Computed values

## monoclinic Au₁₀SnBi (C2), +1.6% [100] uniaxial strain
DFT-PBE results
density of states within about 0.4 eV of the Fermi level: 0.317 states/eV per atom
energy relative to the unstrained cell: 0.882 meV/atom
uniaxial stress, positive in tension: 0.925 GPa

## CuSnO2 (Pm)
PBE+D3(BJ) results
density of states within about 0.4 eV of the Fermi level: 0.352 states/eV per atom

## NbW3Se8 (Imm2), -1.5% uniaxial strain along [001]
optB88-vdW results
remark: doubtful
density of states within about 0.4 eV of the Fermi level: 0.269 states/eV per atom

## rhombohedral Ni₄Sb₃S₅ (R3), using the Ni₄As₃S₅ cell parameters
DFT-r2SCAN results
density of states within about 0.4 eV of the Fermi level: 0.473 states/eV per atom

## tetragonal Fe₂PtPd (P4/mmm), without spin polarization
DFT-PBE results
density of states within about 0.4 eV of the Fermi level: 2.228 states/eV per atom
energy relative to the ferromagnetic start: 795.0 meV per Fe atom

## trigonal MoReS₃Se (P3m1)
DFT-PBE results
density of states within about 0.4 eV of the Fermi level: 0.439 states/eV per atom
spin polarisation near the Fermi level: 11.57 %
largest spin moment on one atom: 0.457 μB

## orthorhombic Fe₇Pt₈Ni (Cmmm)
DFT-PBE results
density of states within about 0.4 eV of the Fermi level: 0.814 states/eV per atom
spin polarisation near the Fermi level: -37.14 %
largest spin moment on one atom: 2.984 μB

## trigonal Zr₂WMo₃N₆ (P3m1), under biaxial strain of -1% in the (11-20) plane
DFT-r2SCAN results
density of states within about 0.4 eV of the Fermi level: 0.369 states/eV per atom
energy relative to the unstrained cell: 4.682 meV/atom
mean in-plane stress, positive in tension: -6.855 GPa